Simulation summary

vdW-DF-C09 predicts that the intermetallic La3CoAl3Sn2(10-10) surface (space group P-62m, hexagonal) (12.8 Å thick film) has a work function φ of 2.82 eV.
PBEsol predicts that the (10-10) face of palladium nickel fluoride (PdNiF6) (space group R-3, rhombohedral) (7.1 Å thick film) has a work function φ of 7.66 eV.
r²SCAN gives Li2NbO3 (space group C2/m) a ΔH_f of -2.55 eV per atom.
LDA gives intermetallic Ba4Mg2RhCu (space group P-6m2, hexagonal) an electronic DOS in a window of about ±0.4 eV centered on the Fermi energy of 0.872 states/eV per atom.
r²SCAN predicts that Mo substituting for Cd in CdIn2O4 (space group I41/amd) (1 in 4) has a lattice parameter a of 6.529 Å, a lattice parameter c of 9.252 Å, a mean distance between the dopant and its 4 nearest neighbours of 1.969 Å and a volumetric strain based on volume per atom of 1.274 %.
PBEsol gives Pd substituting for Al (site 2 of 2) in D022 tantalum trialuminide (1 out of 27) an electronic DOS in a window of about ±0.4 eV centered on the Fermi energy of 0.275 states/eV per atom.
PBEsol gives HgSiO3 (space group R-3c) a ΔH_f of -1.58 eV per atom.
r²SCAN predicts that Y3AgZn2 (space group P4/mmm) has an atomic volume of 23.0 Å³ per atom.
PBEsol predicts that the intermetallic TiPtCuAl(110) surface (space group F-43m, cubic) (10.8 Å thick film) has a work function φ of 4.39 eV.
r2SCAN+SOC predicts that the intermetallic NbAu2(10-10) surface (space group P6/mmm, hexagonal) (12.0 Å thick film) (remark: doubtful: it includes the strain energy of another functional's geometry) has a surface energy γ of 2.14 J m-2.
PBEsol gives intermetallic Pd3Au5 (space group Cmmm, orthorhombic) a ΔH_f of -0.08 eV per atom.
OFR2 predicts that Pt substituting for Fe (site 2 of 4) in intermetallic MnFe4PdNi4 (space group P4mm, tetragonal) (25% Pt substitution) (remark: doubtful) has a total magnetic moment per cell of 14.99 Bohr magnetons.
r²SCAN gives the (11-20) surface of Cd3ZnSTe3 (space group R3m) (8.8 Å film) a CBM depth below vacuum of 3.80 eV.
PBEsol gives the intermetallic TaRuCo2(100) surface (space group I4/mmm, tetragonal) (9.2 Å thick film) an electronic DOS in a window of about ±0.2 eV centered on the Fermi energy of 1.296 states/eV per atom.
MS1 predicts that B substituting for N (site 3 of 5) in Ti4Mo4C3N5 (space group P3m1) (6.67% B) has an electronic DOS in a window of about ±0.4 eV centered on the Fermi energy of 0.489 states/eV per atom.
r²SCAN predicts that the (001) surface of Ti2NbPd8 (space group C2/m) (6.0 Å film) has an electronic DOS in a window of about ±0.2 eV centered on the Fermi energy of 0.629 states/eV per atom.
PET-OMat-S (machine-learned potential) predicts that Cs2ZnSnTeSe3 (space group Cm) has a G_H of 8.24 GPa, an E_Hill of 21.06 GPa, a highest zone-center phonon frequency of the computed cell of 225.3 cm^-1, a ΔE_mix vs. I-42m Cs2ZnSnTe4 and I-42m Cs2ZnSnSe4 of 6.367 meV per atom, a Hill-averaged Poisson ratio of 0.278 and an isotropic aggregate V_P of 2.385 km s⁻¹.
r2SCAN+D3(BJ) gives a freestanding sheet of ZnPSeS2 (space group C2/m, monoclinic) (1 monolayer) a theoretical lowest direct bandgap of 2.614 eV.
r²SCAN gives a neutral Ge-on-Cu antisite in YCuMnGe2 (space group I-4m2) (25-atom cell) an electronic DOS in a window of about ±0.4 eV centered on the Fermi energy of 0.349 states/eV per atom, a spin polarization P close to the Fermi level of -26.18 %, a total magnetic moment per cell of 17.52 Bohr magnetons and a largest atomic spin magnetic moment of 3.580 Bohr magnetons.
PBEsol gives the intermetallic AgCu7(100) surface (space group I4/mmm, tetragonal) (5.5 Å thick film) a work function φ of 4.68 eV.
HSE06 gives the (100) surface of Y5Bi4Se (space group I4/m) (14.5 Å film) a work function φ of 3.51 eV.
r2SCAN50 predicts that Cu2GeSe3 (copper germanium selenide) (space group Cmc2_1, orthorhombic) has a strong-absorption onset (α = 10 μm⁻¹) of 3.512 eV, a 589 nm reflectivity of 22.77 %, a real refractive index (589 nm) of 2.825, a k (589 nm) of 0.000, a real refractive index (193 nm) of 2.669 and a k (193 nm) of 1.434.
PBEsol gives Ag2SbS3 (space group Imm2, orthorhombic) an atomic volume of 23.2 Å³ per atom.
optB86b-vdW gives Ag substituting for Ni in CuAl2-type Ta2Ni (1 out of 8) (remark: doubtful: it includes the strain energy of another functional's geometry) a substitutional energy of 2.32 eV.
PBEsol predicts that a neutral Al-on-P antisite (next to 4 Al) in GaAl5P2As4 (space group P3m1) (48-atom cell, from the pure elements) (remark: doubtful) has a formation energy E_f of 3.82 eV.
PBEsol gives intermetallic Ta2WMn (space group Pmma, orthorhombic) a theoretical band gap of 0.00 eV.
PET-MAD-S 1.6 (machine-learned potential) predicts that the IrSbTe(001) surface (space group P2_13, cubic) (12.8 Å thick film) has a surface energy γ of 1.09 J m-2.
r²SCAN predicts that intermetallic MnAu8Cu2 (space group C2/m, monoclinic) has a magnetic moment of 0.40 Bohr magnetons per atom.
HSE06+D3(BJ) predicts that Ta2WVS8 (space group Pmm2) has a theoretical band gap of 0.00 eV.
r²SCAN predicts that AgCu6 (space group R-3) has a ΔH_f of 0.07 eV per atom.
HSE06 predicts that the intermetallic LaRhNiGa2(100) surface (space group P4/nmm, tetragonal) (6.4 Å thick film) has a work function φ of 3.65 eV.
r²SCAN predicts that a neutral Ga antisite on the Y site in intermetallic YRuGa (space group P-6m2, hexagonal) (36 atoms/cell) has an electronic DOS in a window of about ±0.4 eV centered on the Fermi energy of 0.597 states/eV per atom.